1. Fe2Cr3O12 [Pbcn], (010) surface: r2SCAN+U+rVV10 (remark: perhaps lowered by a distortion) E_surf 0.60 J/m^2
2. Hf4In2C3 [C2/m, monoclinic], no spin: r2SCAN volume per atom 16.0 Å³ per atom